(1̄11)-oriented β-ZrF₄ surface, ligand transfer F* + Hhfac → hfac* + HF, which hands hfac to a top Zr atom (originally bonded to 6 F), 1.80 nm² slab cell | HSE06-D3(BJ)//r2SCAN+rVV10 (remark: r2SCAN+rVV10 missed its lab check on barriers; the barrier may be largely the molecule's release from another site) | intrinsic barrier from the adsorbed state 0.92 eV | relative energy of the transition state, with the separated reactants as zero 0.04 eV | transition-state energy relative to the adsorbed products 0.11 eV | Ea,overall (largest rise from any state to a later one, incl. desorption) 0.92 eV
molybdenum monophosphide (MoP) (#187), freestanding 0.65 nm thick membrane with (112̄0) surface orientation, made, slab of 4 atomic layers, ordered Cl adlayer (5.6 atoms/nm²) on the top surface, 300 K, transport along [0001] | RPBE on rescaled r2SCAN geometries (remark: not checked against measurements; functionals differ widely on its moments; the adsorbed atoms are so close that they probably repel and overlap) | ballistic-limit G/W 5.03 G₀/nm | ballistic conductance per unit area 0.599 ×10¹⁵ S/m² | ballistic conductance per area normalized to the bulk value 0.812 | (σ/τ)/(σ/τ)_bulk at equal constant τ 0.371 | relative contribution of the higher-conductance spin channel to the ballistic conductance 50 % | ballistic conductance relative to the clean film along the same crystal direction 0.919